Simulation summary

Crystal; Symmetry; Theory; Remark; Enthalpy of mixing ΔH_mix from the C2/c end members Hf3NbN4 and Hf3ZrN4 [meV atom⁻¹]
Hf6ZrNbN8; C2; optB88-vdW; doubtful: it includes the strain energy of another functional's geometry; -1.186